At the WC level, ordered InAs0.25P0.75 (P-43m, #215) (remark: doubtful: it includes the strain energy of another functional's geometry) shows an energy of mixing from InP and InAs in the F-43m structure of 4.830 meV/atom.